Calculated properties

ruthenium monosilicide (RuSi) (Pm-3m, #221), Cu dissolved, chemical potentials bounded by the elemental phases or spontaneous vacancy formation, competing compounds not considered | PBEsol on r²SCAN geometries (remark: not checked against measurements) | Q$_{int}$ (equilibrium, Ru-rich, from the most stable site) 6.87 eV | Q$_{int}$ (equilibrium, Si-rich, from the most stable site) 5.95 eV
zinc-blende ZnS(110), with one H2S for each top Zn, a third of them split into SH and H, recoil ejection of Zn(SH) from the surface, kick along the outward normal to the group Zn(SH) as a whole, which has 3 Zn-S bonds to the surface and whose Zn lies 2.71 Å below the highest atom, 1.22 nm² cell at 0 K, one trajectory after a recoil of 10.83 eV | r²SCAN molecular dynamics | maximum restoring force on Zn(SH) 2.47 eV/Å | increase in Zn(SH) height at maximum force F$_{max}$ 1.65 angstrom | θ of ejected Zn(SH) (from the normal, on clearing the surface) 55 ° | surface-parallel component of the Zn(SH) translational energy at escape 0.85 eV | ro-vibrational KE of Zn(SH) upon detachment from the surface 0.34 eV | kinetic energy E$_k$ of the slab as the Zn(SH) comes free of the surface 1.25 eV
cobalt disilicide (CoSi$_2$) (Fm-3m, #225), interstitial Cr diffusion | RPBE on r²SCAN geometries | magnetic moment of Cr in the lowest-energy state 1.49 μ_B
amorphous oxide of In and Zn in the atomic ratio 1:5, O atom (bonded to 4 Zn at 1.88 to 2.03 Å), pristine structure from quench run 3 | LAK on r²SCAN geometries (remark: such values missed their lab check; a learned potential made the glass; the sign means little, as η is near 1) | ¹⁷O QCC (C_Q) -1.77 MHz
tungsten monocarbide (WC) (P-6m2, #187), S bound to the C vacancy, S coordinated by 6 W and 8 C, vacancy formation energy included, S referenced to S$_2$ gas and removed C to elemental C | r²SCAN+rVV10 on rescaled r²SCAN geometries (remark: not checked against measurements) | solution energy without ZPE correction 0.02 eV | energy of solution corrected for zero-point vibrations using r2SCAN frequencies 0.09 eV
O vacancy capturing one H in amorphous In-Si-O (In:Si = 14:1), 9 sites able to capture electrons sampled, E$_F$ − E$_{CBM}$ = 0 | DFT-HSE06 (remark: a learned potential made the glass; not checked against measurements) | fraction of sites where charge state +1 has the lowest formation energy 100 %
ordered AlSb$_{0.5}$As$_{0.5}$ (P-4m2, #115), Li-on-Al substitution (Li$_{\mathrm{Al}}$), alloy with an ordered atomic arrangement | DFT-HSE06 (remark: may be too deep) | PL band width W(300 K) for hole capture by the -2 state 0.25 eV
O_i point defect near the interface of a-HfO$_2$ on a-InGa$_3$Zn$_2$O$_8$, 0.3 Å into amorphous InGa$_3$Zn$_2$O$_8$ from interface 1, bonded to 1 O + 2 Zn at charge +1 and to 2 Hf + 2 Zn at charge -2 | TASK (remark: one site in one model; a metastable level in HSE06; the glass itself may hold the carrier; includes a wider rearrangement of the stack; the same calculation in HSE06 missed its lab check) | (-1/-2) charge transition level above the a-InGa$_3$Zn$_2$O$_8$ VBM 0.67 eV
an extra S atom in amorphous Ti35Al15N50, in one cell, at the most stable site, with nearby atoms Ti 2.35, Ti 2.39, Ti 2.45, Ti 2.50, Al 2.54, Ti 2.60 Å away, without zero-point energy | DFT-r2SCAN (remark: not checked against measurements; a site's energy may be too low, if the glass itself settled; a most stable site has a host atom moved to another place, and a lower one may have been missed; a learned potential made the glass) | solution energy per atom at the energetically most favourable site, relative to spin-triplet S$_2$(g) -3.22 eV
gaseous GaMe2(iPr-amd), name: (N,N'-diisopropylacetamidinato)dimethylgallium | ωB97M-V//ωB97X-D3(BJ) (remark: not checked against measurements) | vertical IP 7.53 eV | adiabatic IE 7.23 eV
amorphous indium gallium zinc oxide with an atomic ratio of In:Ga:Zn = 1:3:6, O atom (bonded to 1 Ga and 3 Zn; 2.92 Å from the defect) at an O vacancy (charge 0; the missing O was bonded to 2 Ga and 1 Zn; nearest metals Ga at 1.5 Å, Ga at 1.6 Å, Zn at 2.4 Å, Ga at 3.3 Å and Zn at 3.5 Å) | HSE06 on r²SCAN geometries (remark: such values missed their lab check; a learned potential made the glass) | ¹⁷O QCC (C_Q) 2.95 MHz
rutile titania (P4$_2$/mnm, #136), O-site vacancy (V$_{\mathrm{O}}$), charge 0, spin 1, about C1 symmetry, nucleus: Ti with 6 O at 1.98 to 2.05 Å, 7.52 Å from the atom with the most spin | r²SCAN on HSE06 geometries (remark: not checked against measurements) | C$_Q$(⁴⁷Ti) 18.6 MHz
(101) surface of α-cristobalite SiO$_2$ with 4.9 Q³ silanols/nm², band of the wag of CH2 bonded to two C (mixed with the twist of CH2 bonded to two C; C-C stretch of CH2 bonded to two C; the lower in wavenumber of 2 such; one mode per cell) at the reacting site after the step Ru(chd)(CO)3 → Ru(chd)(CO)2* + CO (chd = 1,3-cyclohexadiene), A$_{cell}$ = 1.6 nm² | r²SCAN+rVV10 (remark: not checked against measurements; the product may have lower forms) | I$_{IR}$ per cell (E ⊥ surface) 2.1 km/mol
ZnEt2 adsorbed on bare monoclinic WO3(001), coverage 0.92 per nm², reacted: split into ZnC2H5 (on O) and C2H5 (on O), 1 Zn-C bond opened | RPBE-D3//r²SCAN+rVV10 (remark: not checked against measurements; electrons probably enter the slab's conduction band, so it's sensitive to the cell and method; other products may be lower) | E$_{ads}$ for reactive adsorption from the gas phase (negative if exothermic) -1.06 eV
RhF$_6$* → RhF$_5$* + F* step on RhSi(011) with Si termination, MnP prototype, axes b < a < c, and 7.6 I per nm² preadsorbed, lateral cell area: 1.58 nm² | harmonic transition-state theory on rev-vdW-DF2 (remark: this method missed its lab check on clean surfaces' barriers; the layer rearranges into a higher form than its reference, and a lower one may exist; any barrier to entering the layer is left out; may be too fast, as any rise to the separated fragments isn't counted) | log₁₀ of the reaction probability per gas-surface collision at 300 °C, without blocking by the layer 0.0
amorphous Ga-Zn oxide (Ga:Zn = 2:1), Zn atom (bonded to 4 O; 2.81 Å from the defect) at an O vacancy holding two H (charge +2; as one H on metal and a hydroxyl; the missing O was bonded to 2 Ga and 2 Zn; nearest metals Ga at 1.7 Å, Ga at 2.3 Å, Zn at 2.4 Å, Zn at 2.5 Å and Ga at 3.5 Å) | HSE06 on r²SCAN geometries (remark: such values missed their lab check; a learned potential made the glass) | ⁶⁷Zn NQCC (C_Q) -22.9 MHz
H$_2$* dissociation to 2 H* on RuAl(100) (Al-terminated, 5.6 I/nm² precoverage), lateral cell area: 1.07 nm² | optB88-vdW//rev-vdW-DF2 (remark: the same calculation in rev-vdW-DF2 missed its lab check on clean surfaces' barriers) | activation energy of the reverse reaction from the separately adsorbed products 1.18 eV | E$_{TS}$ − E(gas-phase reactant) 0.89 eV | transition-state destabilization relative to the clean surface, both energies referenced to the gas (positive = less stable) 0.03 eV
layered hexagonal (held flat) AlN with Ca on 16.7% of the cation sites and Ti on 16.7% of the cation sites, clamped to the wurtzite phase's (0001) plane at +2% biaxial strain, one quasi-random Al32Ca8Ti8N48 cell | HSE06 on r²SCAN+rVV10 geometries (remark: not checked against measurements) | valence-band edge referenced to that of the wurtzite film, with anion-site alignment 0.47 eV | lowest unoccupied level with respect to that of the wurtzite film, using the anions for alignment -0.55 eV
sandwich of non-crystalline Al$_2$O$_3$ between TaN(001) slabs (oxygen content raised by 4.8 atoms per nm²), Ta atom (bonded to 1 C at 1.82 Å and 5 N at 2.14 to 2.67 Å; bonded to the added C; 0.3 Å outside the electrode's outer plane) at C on O's site (2.1 Å into the amorphous Al2O3 from the electrode's outer plane) in a stack | DFT-r2SCAN (remark: one small model of the interface; the stack has a lower, rebuilt form) | topological (Bader) charge of Ta in the ground state 2.12 e
the reaction H2O2* → 2 OH* on Rh(111) precovered with 3.0 CH2CHCH2 per nm², 1.01 nm² cell | harmonic transition-state theory on rev-vdW-DF2 (remark: this method missed its lab check on clean surfaces' barriers; any barrier to entering the layer is left out) | log₁₀ of the reaction probability per gas-surface collision at 300 °C, without blocking by the layer 0.0
amorphous oxide of In and Ga in the atomic ratio 2:1, O atom (bonded to 3 In and 1 Ga at 1.91 to 2.43 Å), pristine structure from quench run 8 | LAK on r²SCAN geometries (remark: such values missed their lab check; a learned potential made the glass) | ¹⁷O QCC (C_Q) 3.72 MHz
clean Ru(0001) surface, N atom (bonded to 2 C and Ta) of intact adsorbed Ta(NtBu)(NEt2)3, coverage = 0.63/nm2 | PBEsol ΔSCF on r²SCAN+rVV10 geometries (remark: its lab check passed, but had no case like this) | BE(N 1s) relative to the Fermi edge with single-line experimental calibration 397.86 eV
cluster of 5 nickel atoms on hydroxylated monoclinic HfO$_2$(-111) with 2.3 terminal OH per nm² and 2.3 bridging OH per nm², putative global minimum, unreacted with the surface | DFT-PBEsol (remark: the same calculation in r2SCAN+rVV10 missed its lab check) | per-atom dissociation energy of the supported cluster into isolated adatoms 0.29 eV | single-atom removal energy, referenced to an isolated adatom on the surface 0.58 eV | formation energy per metal atom (reference: bulk metal) 1.75 eV | binding energy per atom relative to free atoms (positive = bound) 3.71 eV
alpha-Al2O3 (R-3c), interstitial Ni, charge +1, spin 1/2, about Ci symmetry, nucleus: Al with 6 O at 1.84 to 1.97 Å, 3.67 Å from the atom with the most spin, mean of 2 alike | DFT-HSE06 (remark: the isotropic part lacks core polarization) | ²⁷Al isotropic hyperfine coupling constant 3.10 MHz | ²⁷Al dipolar hyperfine coupling b (A$_∥$ = a$_{iso}$ + 2b) 0.59 MHz